With r2SCAN, we obtain for hexagonal Rh3ScB2 in P6/mmm, no. 191 an imaginary dielectric function ε2 (interband only) at 3 eV of 15 and an imaginary dielectric function ε2 (interband only) at 5 eV of 7.0.

With r2SCAN, we obtain for trigonal Al2AuNi3Zr2 in P3m1, no. 156 an imaginary dielectric function ε2 (interband only) at 3 eV of 18 and an imaginary dielectric function ε2 (interband only) at 5 eV of 9.4.

With r2SCAN, we obtain for tetragonal FeDySi in P4/nmm, no. 129 an imaginary dielectric function ε2 (interband only) at 3 eV of 11 and an imaginary dielectric function ε2 (interband only) at 5 eV of 8.3.

Calculations on Ca2Ag6In in P-3m1 with r2SCAN yield an imaginary dielectric function ε2 (interband only) at 3 eV of 2.7 and an imaginary dielectric function ε2 (interband only) at 5 eV of 3.9.

With r2SCAN, we obtain for orthorhombic Ga2AgSrGe in Imm2, no. 44 an imaginary dielectric function ε2 (interband only) at 0.5 eV of 34, an imaginary dielectric function ε2 (interband only) at 0.75 eV of 23, an imaginary dielectric function ε2 (interband only) at 1 eV of 23, an imaginary dielectric function ε2 (interband only) at 1.25 eV of 19, an imaginary dielectric function ε2 (interband only) at 1.5 eV of 22 and an imaginary dielectric function ε2 (interband only) at 2 eV of 21.

Calculations on orthorhombic SnInAg in Ima2, no. 46 with r2SCAN yield an imaginary dielectric function ε2 (interband only) at 0.5 eV of 149, an imaginary dielectric function ε2 (interband only) at 0.75 eV of 97, an imaginary dielectric function ε2 (interband only) at 1 eV of 65, an imaginary dielectric function ε2 (interband only) at 1.25 eV of 44, an imaginary dielectric function ε2 (interband only) at 1.5 eV of 37 and an imaginary dielectric function ε2 (interband only) at 2 eV of 23.

With r2SCAN, we obtain for TaNbGe4 in C2/m an imaginary dielectric function ε2 (interband only) at 0.5 eV of 12, an imaginary dielectric function ε2 (interband only) at 0.75 eV of 17, an imaginary dielectric function ε2 (interband only) at 1 eV of 21, an imaginary dielectric function ε2 (interband only) at 1.25 eV of 30, an imaginary dielectric function ε2 (interband only) at 1.5 eV of 34 and an imaginary dielectric function ε2 (interband only) at 2 eV of 23.

With r2SCAN+rVV10, we obtain for tetragonal RhBaGe in P4/nmm, no. 129 an imaginary dielectric function ε2 (interband only) at 3 eV of 12 and an imaginary dielectric function ε2 (interband only) at 5 eV of 4.2.

With r2SCAN, we obtain for Y2ScSnC in P4/mmm an imaginary dielectric function ε2 (interband only) at 3 eV of 15 and an imaginary dielectric function ε2 (interband only) at 5 eV of 6.9.

With r2SCAN, we obtain for Sr2Au6In in P-3m1 an imaginary dielectric function ε2 (interband only) at 3 eV of 5.7 and an imaginary dielectric function ε2 (interband only) at 5 eV of 5.2.

Calculations on La4Bi2SbSe in P2/m with r2SCAN+rVV10 yield an imaginary dielectric function ε2 (interband only) at 3 eV of 11 and an imaginary dielectric function ε2 (interband only) at 5 eV of 8.9.

Calculations on trigonal Bi2Y3Se in P-3m1, no. 164 with r2SCAN+rVV10 yield an imaginary dielectric function ε2 (interband only) at 3 eV of 11 and an imaginary dielectric function ε2 (interband only) at 5 eV of 9.1.

With r2SCAN, we obtain for orthorhombic Ga2Ir in Cmcm, no. 63 an imaginary dielectric function ε2 (interband only) at 3 eV of 15 and an imaginary dielectric function ε2 (interband only) at 5 eV of 13.

Calculations on tetragonal BiInPd2 in P4/mmm, no. 123 with r2SCAN yield an imaginary dielectric function ε2 (interband only) at 0.5 eV of 36, an imaginary dielectric function ε2 (interband only) at 0.75 eV of 29, an imaginary dielectric function ε2 (interband only) at 1 eV of 19, an imaginary dielectric function ε2 (interband only) at 1.25 eV of 23, an imaginary dielectric function ε2 (interband only) at 1.5 eV of 25 and an imaginary dielectric function ε2 (interband only) at 2 eV of 26.

With r2SCAN, we obtain for monoclinic Sn2In3Ag4 in C2/m, no. 12 an imaginary dielectric function ε2 (interband only) at 3 eV of 8.1 and an imaginary dielectric function ε2 (interband only) at 5 eV of 2.8.

Calculations on SbAs2 in C2/m with r2SCAN+rVV10 yield an imaginary dielectric function ε2 (interband only) at 3 eV of 14 and an imaginary dielectric function ε2 (interband only) at 5 eV of 12.